Calculated properties

G0W0@ωB97X-D3(BJ)//ωB97X-D3(BJ) gives gaseous Cr(CO)4(OH2) (name: aquatetracarbonylchromium) (remark: not checked against measurements) a binding energy of occupied level 7 (counted from the highest, with levels of like energy grouped) of 14.9 eV, a binding energy of occupied level 8 (counted from the highest, with levels of like energy grouped) of 15.4 eV, a binding energy of occupied level 9 (counted from the highest, with levels of like energy grouped) of 15.6 eV, a binding energy of occupied level 10 (counted from the highest, with levels of like energy grouped) of 15.8 eV, a binding energy of occupied level 11 (counted from the highest, with levels of like energy grouped) of 17.6 eV and a binding energy of occupied level 12 (counted from the highest, with levels of like energy grouped) of 17.8 eV.